Computed values

When a single O2 molecule on freestanding monolayer h-BN with a pore formed by removing one N atom and its three neighbors and replacing the 6 edge atoms with O (in its physisorption well) is calculated with r²SCAN+rVV10, the O-O bond length in the molecule is 1.223 Å, the maximum atomic displacement in the sheet is 0.05 Å and the net spin magnetisation is 2 μ_B.